Calculated properties

- Cs2CrF6 (Fm-3m, cubic): r2SCAN+U valence band edge splitting ΔEv between spin channels 1.66 eV, onset of opposite-spin states above the bottom of the conduction band 1.49 eV
- BaTi2F11 (Ima2, orthorhombic): r2SCAN valence band edge splitting ΔEv between spin channels 0.01 eV, onset of opposite-spin states above the bottom of the conduction band 3.40 eV
- LiFeV(P2O7)2 (P1, triclinic): r2SCAN+U valence band edge splitting ΔEv between spin channels 0.55 eV, onset of opposite-spin states above the bottom of the conduction band 0.85 eV
- CsErMnCl6 (P312, trigonal): r2SCAN+U+rVV10 valence band edge splitting ΔEv between spin channels 1.05 eV, onset of opposite-spin states above the bottom of the conduction band 0.11 eV
- CeHIBr (P-3m1, trigonal): r2SCAN+rVV10 valence band edge splitting ΔEv between spin channels 1.66 eV, onset of opposite-spin states above the bottom of the conduction band 0.78 eV
- Mn5FeO12 (C2/m, monoclinic): r2SCAN+U+rVV10 valence band edge splitting ΔEv between spin channels 0.17 eV, onset of opposite-spin states above the bottom of the conduction band 0.20 eV
- Na3EuF6 (R-3, rhombohedral): r2SCAN valence band edge splitting ΔEv between spin channels 1.87 eV, onset of opposite-spin states above the bottom of the conduction band 3.73 eV
- KCuMnCl5 (C2/c, monoclinic): r2SCAN+U+rVV10 valence band edge splitting ΔEv between spin channels 0.88 eV, onset of opposite-spin states above the bottom of the conduction band 3.54 eV
- CdCrPa2O8 (I-4, tetragonal): r2SCAN valence band edge splitting ΔEv between spin channels 1.31 eV, onset of opposite-spin states above the bottom of the conduction band 0.41 eV
- V2O3F (Amm2, orthorhombic): r2SCAN+U valence band edge splitting ΔEv between spin channels 1.84 eV, onset of opposite-spin states above the bottom of the conduction band 1.24 eV
- Li2Y2PaSe6 (C2/m): r2SCAN+rVV10 valence band edge splitting ΔEv between spin channels 1.55 eV, onset of opposite-spin states above the bottom of the conduction band 0.11 eV
- TlCoMnCl6 (P1): r2SCAN+U+rVV10 valence band edge splitting ΔEv between spin channels 0.01 eV, onset of opposite-spin states above the bottom of the conduction band 2.82 eV